First-principles data

When PtNiGeSi (Pm) (-2.4% biaxial strain in the (001) plane) is calculated with DFT (PBE), the density of states N(E) averaged over approximately E_F ± 0.2 eV is 0.383 states/eV per atom, the energy relative to the unstrained structure is 12.84 meV per atom and the direction-averaged in-plane stress σ_ip (positive for tension) is -5.968 GPa. We ran DFT-LDA on monoclinic Sc5N4P (C2/m) and found that its density of states N(E) averaged over approximately E_F ± 0.2 eV is 0.093 states/eV per atom. We ran DFT (PBEsol) on trigonal NiPtFe (P3m1) (+1.6% biaxial strain in the (11-20) plane, other dimensions held) and found that its density of states N(E) averaged over approximately E_F ± 0.2 eV is 0.893 states/eV per atom, its mean carrier speed at the Fermi energy is 3.912 10⁵ m/s, its electron spin polarization in an energy window around E_F is -59.02 % and its maximum site-projected spin moment is 2.815 μ_B. We ran DFT-LDA on trigonal Al2VTi3C2 (P3m1) (+2% biaxial strain in the (0001) plane) and found that its density of states N(E) averaged over approximately E_F ± 0.2 eV is 0.474 states/eV per atom. We ran PBE+SOC on orthorhombic hafnium disilicide (Immm) and found that its density of states N(E) averaged over approximately E_F ± 0.2 eV is 0.569 states/eV per atom and its mean carrier speed at the Fermi energy is 5.547 10⁵ m/s. When tetragonal Ni2BaAs2 (+2.4% uniaxial strain along [110]) is calculated with DFT (PBEsol), the density of states N(E) averaged over approximately E_F ± 0.2 eV is 0.735 states/eV per atom, the energy relative to the unstrained structure is 1.510 meV per atom and the applied uniaxial stress (σ > 0 for tension) is 1.176 GPa. When IrWO5 (Amm2) (+2% uniaxial strain along [010], other dimensions held) is calculated with DFT (r2SCAN), the density of states N(E) averaged over approximately E_F ± 0.2 eV is 0.230 states/eV per atom, the energy relative to the unstrained structure is 6.840 meV per atom and the applied uniaxial stress (σ > 0 for tension) is 8.242 GPa. When rhombohedral AlIn (R-3m) is calculated with PW91, the density of states N(E) averaged over approximately E_F ± 0.2 eV is 0.449 states/eV per atom and the mean carrier speed at the Fermi energy is 13.43 10⁵ m/s.